Computed values

## β-B₃Si, Ni incorporated on the Si sublattice (Ni_Si) (site 1 of 2), on 1 of 8 sublattice sites
B1WC results
net spin moment of the cell: 1.996 μB
largest spin moment on one atom: 0.949 μB